the K3OI(110)/Ba2ZnSb2(010) interface was studied in r2SCAN+rVV10, where its ideal work of separation (W_sep) equals 0.47 J/m^2, its minimum distance across the interface d_min equals 2.37 Å and its dipole potential step across the interface equals -2.03 eV. Within r2SCAN+rVV10, Pnma LaRhO3(001) on Pbca ZnAs(010) is found to have an ideal work of separation (W_sep) of 1.57 J/m^2, a minimum distance across the interface d_min of 1.81 Å and a dipole potential step across the interface of 0.20 eV. the YRh2(100)/Bi2Ti4O11(100) interface was studied in r2SCAN+rVV10 (remark: this method failed a lab check: work of separation), where its ideal work of separation (W_sep) equals 2.75 J/m^2. Within r2SCAN+rVV10, the Ni2In3(01-11)/PtSn(10-10) interface is found to have an ideal work of separation (W_sep) of 1.76 J/m^2, a minimum distance across the interface d_min of 2.42 Å and a Φ(film) − Φ(substrate) of -0.19 eV. the Rh(100)/SrRuO3(010) interface was studied in r2SCAN+rVV10, where its ideal work of separation (W_sep) equals 3.30 J/m^2, its minimum distance across the interface d_min equals 1.94 Å and its Φ(film) − Φ(substrate) equals 0.40 eV. the Mn2Au(001)/OsSb2(101) interface was studied in r2SCAN+rVV10 (remark: this method failed a lab check: work of separation), where its ideal work of separation (W_sep) equals 2.86 J/m^2. Within r2SCAN+rVV10, the Cs2PtC2(11-20)/InNbO4(010) interface is found to have an ideal work of separation (W_sep) of 0.97 J/m^2, a minimum distance across the interface d_min of 2.64 Å and a dipole potential step across the interface of -1.84 eV. Within r2SCAN+rVV10, the KErS2(10-14)/AlInP2(100) [zincblende (110)] interface is found to have an ideal work of separation (W_sep) of 0.76 J/m^2, a minimum distance across the interface d_min of 2.35 Å and a dipole potential step across the interface of -1.56 eV. the B(01-12)/Ba2ZrS4(001) interface was studied in r2SCAN+rVV10, where its ideal work of separation (W_sep) equals 1.44 J/m^2, its minimum distance across the interface d_min equals 1.90 Å and its dipole potential step across the interface equals 2.13 eV. Within r2SCAN+rVV10, the HfSi2(001)/trigonal La2O3(01-11) interface (remark: this method failed a lab check: work of separation) is found to have an ideal work of separation (W_sep) of 1.47 J/m^2. Within r2SCAN+rVV10, Fm-3m PbS(100) on P-43m Cu3TaTe4(100) is found to have an ideal work of separation (W_sep) of 0.70 J/m^2, a minimum distance across the interface d_min of 2.19 Å and a dipole potential step across the interface of -0.20 eV. the MgF2(100)/ZnSe(100) interface was studied in r2SCAN+rVV10, where its ideal work of separation (W_sep) equals 0.21 J/m^2, its minimum distance across the interface d_min equals 2.35 Å and its dipole potential step across the interface equals -0.07 eV.